First-principles data

Crystal & Theory & Remark & Adatom hop rate per path along the easy diffusion direction at 25 °C [s⁻¹] & Adatom hop rate per path along the easy diffusion direction at 100 °C [s⁻¹] & Adatom hop rate per path along the easy diffusion direction at 250 °C [s⁻¹] & Adatom hop rate per path along the easy diffusion direction at 400 °C [s⁻¹] \\
\hline
lone Co adatom on the Ta-alloyed Ru(0001) surface, with Ta in 25% of top-layer sites & transition-state theory on r²SCAN+rVV10 & not checked against measurements; the added element's arrangement is assumed & 1400 & 110000 & 1.5e+07 & 2.3e+08 \\